DFT results

compound; symmetry; method; remark; energy relative to the composition-weighted average of MgLa2 and MgCd2 in their I4/mmm forms [meV atom⁻¹]
Mg2LaCd3; Amm2; TM; doubtful: the cell and its end members may not have kept one structure; -86.00